First-principles data

Q: What does RPBE//rev-vdW-DF2 give for the splitting of surface-bound NiCl2 into surface-bound NiCl and Cl on the Ni/Si-terminated (111) face of NiSi already carrying 5.2 adsorbed iodine atoms per square nanometer (surface cell area 1.16 nm²) (remark: the layer rearranges into a higher form than its reference, and a lower one may exist; it may split as it lands; the barrier may be too high, as the path starts above the reactants' lowest state; the saddle has no imaginary mode on a rigid slab; the saddle is mainly another motion than the bond's breaking)?
A: The energy barrier for the surface reaction from the adsorbed initial state is 0.41 eV.

Task: estimate the r2SCAN+rVV10//rev-vdW-DF2 result for the reaction AlH(acac)* → Al(acac)* + H* on Al/Ru-terminated RuAl(110) (acac: acetylacetonate) (remark: the same calculation in rev-vdW-DF2 missed its lab check; the slab's lower magnetic state isn't used; the top lies below the separated reactants or products).
Answer: energy barrier for the surface reaction from the adsorbed initial state 0.13 eV